crystal & space group & case & functional & result \\
\hline
Hf2FeIr2CoGa2 & P-4m2 & Al substituting for Ga, 25% Al & HSE06 & density of states within about 0.4 eV of the Fermi level 0.114 states/eV per atom; spin polarisation near the Fermi level 90.63 %; net spin moment of the cell 2.001 μB; largest spin moment on one atom 1.589 μB \\
Fe2AgS3 & Cmce, orthorhombic & Cd at the Ag position (CdAg), sublattice concentration 1/4 & vdW-DF & density of states within about 0.4 eV of the Fermi level 0.782 states/eV per atom \\
IrPd3As8 & R-3 & P substituting for As (next to 1 As and 3 Pd), 1 in 16 & HISS & density of states within about 0.4 eV of the Fermi level 0.248 states/eV per atom \\
IrPdCuGa & F-43m, cubic & Li at the Ga position (LiGa), sublattice concentration 1/8 & OFR2 & density of states within about 0.4 eV of the Fermi level 0.575 states/eV per atom \\
Mn3Ga2Al & Cmmm & - & r2SCAN & density of states within about 0.4 eV of the Fermi level 0.475 states/eV per atom; spin polarisation near the Fermi level -29.08 %; largest spin moment on one atom 3.019 μB \\
MgYAg6 & C2/m, monoclinic & - & r2SCAN+SOC & density of states within about 0.4 eV of the Fermi level 0.367 states/eV per atom \\
HfTaSe & P4/nmm, tetragonal & neutral native Se interstitial (Se_i), supercell of 24 atoms & r2SCAN+D3(BJ) & density of states within about 0.4 eV of the Fermi level 0.304 states/eV per atom \\
ordered LaTe0.75S0.25 & R-3m, rhombohedral & - & v2-sregTM & density of states within about 0.4 eV of the Fermi level 0.625 states/eV per atom \\
TaNi4Cu & F-43m & Pd substituting for Ni, 1 in 16 & r2SCAN & density of states within about 0.4 eV of the Fermi level 0.676 states/eV per atom \\
MgSc4In3 & Pmma & - & PBEsol & density of states within about 0.4 eV of the Fermi level 0.831 states/eV per atom \\
Ag2Cu2O3 & Fddd, orthorhombic & N at the O position (NO) (next to 4 Cu), sublattice concentration 1/12 & r2SCAN & density of states within about 0.4 eV of the Fermi level 0.207 states/eV per atom; spin polarisation near the Fermi level -32.23 %; net spin moment of the cell 3 μB; largest spin moment on one atom 0.560 μB \\
CoCr2SSe3 & P1, triclinic & - & PBEsol & density of states within about 0.4 eV of the Fermi level 0.628 states/eV per atom; largest spin moment on one atom 2.210 μB \\